First-principles data

a-Si0.8Zr0.2O2/Ga2AsSb insulator-semiconductor interface; r2SCAN meta-GGA (remark: a learned potential made the glass; this method failed its lab check); insulator mass density ρ: 2.627 g/cm3; relative permittivity of the insulating film at optical frequencies: 2.398
a-Ho0.9Hf0.1O1.55/GaN insulator-semiconductor interface; r2SCAN meta-GGA (remark: a learned potential made the glass); insulator mass density ρ: 8.480 g/cm3; relative permittivity of the insulating film at optical frequencies: 3.798